Computed values

[rev-vdW-DF2] subsurface interstitial O under the Rh(111) surface, the most weakly bound atom of an adsorbed layer of 14.2 O atoms/nm² (8 per cell), with the others left on the surface, most stable site 2.15 to 4.3 Å deep: z(O) − z(top atoms of clean surface) = -2.73 angstrom, nearest O–Rh separation = 1.89 angstrom, shortest distance from this oxygen atom to another oxygen atom of the layer = 4.23 angstrom, net Bader charge of O = -0.80 e
[rev-vdW-DF2] saddle point for O migration into the W(110) surface, end states: most stable surface site and most stable subsurface site down to 2.15 Å, moving atom: the most weakly adsorbed of 6 O per cell (10.5 nm⁻²), others remain adsorbed (remark: the saddle leads to a state with another adatom moved): z(O) − z(top atoms of clean surface) = -0.26 angstrom, nearest O–W separation = 1.97 angstrom, distance between O and its nearest O neighbour = 2.38 angstrom, shortest distance from this oxygen atom to another oxygen atom of the layer = 2.38 angstrom, net Bader charge of O = -1.20 e
[rev-vdW-DF2] atomic oxygen incorporated interstitially just below the Sc-terminated (010) facet of ScSi, c < a < b setting, O coverage 1.7 nm⁻², lowest-energy site at depth 2.15–4.3 Å (remark: run without spin, though it may be magnetic): z(O) − z(top atoms of clean surface) = -3.89 angstrom, nearest O–Sc separation = 2.12 angstrom, nearest O–Si separation = 2.51 angstrom, net Bader charge of O = -1.34 e